Calculated properties

We ran DFT-r2SCAN on Al₄InP₂Sb₃ [Imm2] and found that its computed band-gap energy is 1.05 eV.

When a (001) film of CrAl12 (about 8 Å thick) is calculated with HSEsol, the magnetization M is 0.15 μB per atom.

We ran DFT (LDA) on the (110) surface of NbMo [Pm-3m] (11.3 Å thick film) (remark: doubtful: it includes the strain energy of another functional's geometry) and found that its surface energy σ is 2.96 J m⁻².

We ran PET-MAD-S 1.6 (machine-learned potential) on Zn₄CdIn₃Ga₄ [I4mm] and found that its polycrystalline shear wave velocity is 1.288 km s⁻¹ and its Debye temperature (elastic) is 161.8 K.

We ran DFT-r2SCAN on Hf3Co2Cu [P4/mmm] and found that its computed band-gap energy is 0.00 eV.

We ran r²SCAN+D3(BJ)-ATM on La substituting for Hf in HfGeO4 [I41/a] (1 in 4) (remark: doubtful: it includes the strain energy of another functional's geometry) and found that its ΔE_sub is 3.68 eV.

When CaY₂Te₃ [P-3m1] is calculated with DFT-r2SCAN, the lattice constant a is 4.414 Å, the c-axis lattice parameter is 10.75 Å, the ρ is 5.498 g/cm3, the mean NN distance is 3.094 Å and the minimum atomic pair distance r_min is 3.033 Å.

When the (110) surface of Mn₂FeGe [F-43m] (4.0 Å thick film) is calculated with DFT-PBEsol, the surface energy σ is 2.50 J m⁻².

We ran DFT (LDA) on the (100) surface of SrIn₂I₄ [C2/m] (18.2 Å thick film) (remark: doubtful: it includes the strain energy of another functional's geometry) and found that its surface energy σ is 0.10 J m⁻².

We ran optB88-vdW on a neutral Ba interstitial in BaPtGa [P213] (24-atom cell) and found that its density of states within about 0.4 eV of the Fermi energy is 0.511 states/eV per atom.

We ran DFT-PBEsol on the (010) surface of Pb₄SnSe₂Te₃ [Cm] (4.4 Å thick film) and found that its electron affinity is 3.57 eV.

When the point defect Te_Br in Tl₂O₂ClBr [Pmm2] (site fraction 1/4) is calculated with rVV10, the net spin magnetisation per cell is 1.002 μB and the largest local magnetic moment (spin contribution) is 0.559 μB.